Computed values

Within DFT-PBEsol, a Se_C center in cubic diamond (carbon) (defect charge of +2) (remark: from a small supercell, whose images affect the defect strongly) is found to have an onsite force constant Φii of the selenium atom along any direction of 50.7 eV/Å². Within r²SCAN with a full core hole, an O atom (of a hydroxyl; neighbours Ga at 1.89 Å (which has 4 O), Zn at 2.00 Å (4 O); H at 0.969 Å; 0.97 Å from the defect) at interstitial H (charge +1; as a hydroxyl; nearest metals Ga at 2.4 Å, Zn at 2.4 Å, Ga at 2.6 Å, In at 2.9 Å and Ga at 3.1 Å) in amorphous In-Ga-Zn oxide (In:Ga:Zn = 1:3:6) (remark: such values missed their lab check; a learned potential made the glass) is found to have an O K-edge XAS onset shift vs. the same atom in the defect-free structure of 2.21 eV and an O K-edge absorption centroid shift relative to the same atom without the defect of 0.86 eV. An F atom (bonded to C; one of 2 alike) of intact adsorbed CF2 on clean (111) surface of iridium (coverage = 0.98/nm2) was studied in r²SCAN ΔSCF on r²SCAN+rVV10 geometries (remark: its lab check passed, but had no case like this), where its BE(F 1s) relative to the Fermi edge with single-line experimental calibration equals 685.32 eV. Within rev-vdW-DF2, Ru(CO)2/Ru(0001) is found to have a Bader net charge Q_ads of -0.89 e, a ΔΦ_ads at an area of 1.02 nm² per adsorbate of -0.07 eV and an ω_max of the adsorbate (harmonic) of 1517 cm⁻¹. RhSn4 (I41/acd) (r2SCAN structure) was studied in r²SCAN + SOC + Boltzmann transport with a constant mean free path (remark: the same calculation in r2SCAN missed its lab check; a component's sign depends on the scattering that is assumed), where its low-field Hall coefficient R0 for H ∥ a at T = 295 K equals 1.43 ×10⁻¹⁰ m³/C, its initial slope dρ_H/dB of the ordinary Hall resistivity at 295 K for B ∥ c (negative if electron-like) equals -3.30 ×10⁻¹⁰ m³/C and its orientationally averaged weak-field ordinary Hall coefficient at 295 K equals -0.150 ×10⁻¹⁰ m³/C. the reaction Mo(C6H6)* + O* → Mo* + cyclo[CH(O)CHCHCHCHCH]* on Mo(110) was studied in r²SCAN+rVV10//rev-vdW-DF2 (remark: the same calculation in rev-vdW-DF2 missed its lab check; only an estimate, as no saddle converged), where its activation energy relative to the separately adsorbed reactants equals 2.01 eV. Within r²SCAN molecular dynamics, one impact of a neutral 25 eV Cl atom on bare W(110) (incident along the normal, on a line that passes 0.87 Å from W at the top and 0.84 Å from W 2.1 Å below the top, slab at 0 K, at the moment of the greatest force on the projectile) (remark: one trajectory, not a mean) is found to have a force on the bombarding species of 70.0 eV/Å, a nearest-neighbour projectile–W separation dNN of 1.53 Å, a depth of the incident particle beneath the highest host atom (negative when above) of -1.15 Å and an E_kin of the projectile of 10.18 eV. Within ωB97M-V/C-PCM//B3LYP-D4 with no outer waters, the aqueous equilibrium [MoF5(H2O)] + F⁻ ⇌ [MoF6]⁻ + H2O (remark: the same calculation in ωB97M-V/SMD missed its lab check) is found to have a log10 of the stability constant at 25 °C of 26.7.